## hexagonal FeTe (P63/mmc), -0.5% uniaxial strain along [0001]
DFT-r2SCAN results
DOS within ~0.2 eV of EF: 0.819 states/eV per atom
⟨vF⟩: 3.413 10⁵ m/s
spin polarisation in the vicinity of the Fermi level: -36.12 %
maximum local spin moment: 2.213 μB
experiment: unstrained FeTe (P4/nmm): ordered moment = 2 μB (for Fe)

## L10 FeNi (#123), optimized from a Cmmm geometry
DFT-PBE results
DOS within ~0.2 eV of EF: 0.620 states/eV per atom
⟨vF⟩: 4.559 10⁵ m/s
spin polarisation in the vicinity of the Fermi level: -28.96 %
maximum local spin moment: 2.564 μB
experiment: Fe0.5Ni0.5 (alloy, Fm-3m): ordered moment = 2.6 μB (for Fe, neutron diffraction and magnetometry)

## Re₂TiTa (#10)
DFT-PBE results
DOS within ~0.2 eV of EF: 0.519 states/eV per atom

## Ni3Cu3Sn2 (Pmm2), +1.2% biaxial strain in the (001) plane
DFT-PBE results
DOS within ~0.2 eV of EF: 0.501 states/eV per atom

## Pb₃SiGe₄ (#156), ε_[11̄00] = -0.75%, uniaxial
PBE+rVV10L results
DOS within ~0.2 eV of EF: 0.159 states/eV per atom

## β-In2Se3 (R-3m)
r²SCAN+rVV10 results
remark: doubtful
DOS within ~0.2 eV of EF: 0.054 states/eV per atom

## NbTaTiC₃ (#156), biaxial ε∥ = +0.75%, (101̄0) plane
DFT-PBE results
DOS within ~0.2 eV of EF: 0.317 states/eV per atom

## SnWS₂Se₂ (#156)
r²SCAN+rVV10 results
DOS within ~0.2 eV of EF: 0.248 states/eV per atom

## ReWSe₄ (#187)
DFT-PBE results
DOS within ~0.2 eV of EF: 0.531 states/eV per atom
spin polarisation in the vicinity of the Fermi level: 28.11 %
maximum local spin moment: 0.535 μB

## MoVSe₄ (#187), constrained to the TaMoSe₄ lattice
rev-vdW-DF2 results
DOS within ~0.2 eV of EF: 0.242 states/eV per atom
spin polarisation in the vicinity of the Fermi level: -39.74 %
maximum local spin moment: 0.894 μB

## Nb4C3N (Pm-3m), on the lattice of V4C3N
DFT-PBE results
DOS within ~0.2 eV of EF: 0.281 states/eV per atom

## rock-salt indium nitride
RPBE results
remark: doubtful
DOS within ~0.2 eV of EF: 0.020 states/eV per atom